Ba2RuRhSi2 in P-4m2 by r2SCAN (remark: doubtful: it relaxed to a cell whose proportions differ from the given one's by over 8%) -> compression modulus 28 GPa
InBP2 in R3m by PBEsol -> compression modulus 86 GPa
TaWNbRu in F-43m by PBEsol -> compression modulus 265 GPa
ZnGa2HfN4 in I-42m by PET-OMat-S (machine-learned potential) -> compression modulus 152 GPa
ZnGa2S2Te2 in C2 by LDA -> compression modulus 47 GPa
Li2ZnSiS2Te2 in C2 by B3LYP -> compression modulus 36 GPa
HfZn5 in Cmmm by PBEsol -> compression modulus 107 GPa
TiAg2 in P6/mmm by EAM (force field) -> compression modulus 116 GPa